Computed values

r2SCAN+rVV10 with HSE06 band edges run on ZnAl₂Te₄(100)/hexagonal ZnS(10-10) [4H polytype] stack finished: barrier height for holes going from ZnAl₂Te₄ to ZnS = 0.199 eV, barrier height for electrons going from ZnS to ZnAl₂Te₄ = -1.05 eV
r2SCAN+rVV10 with HSE06 band edges run on ZrS₂(0001)/GdNbO₄(22-1) stack (remark: 4f levels left out) finished: barrier height for holes going from ZrS₂ to GdNbO₄ = 1.52 eV, barrier height for electrons going from GdNbO₄ to ZrS₂ = -2.00 eV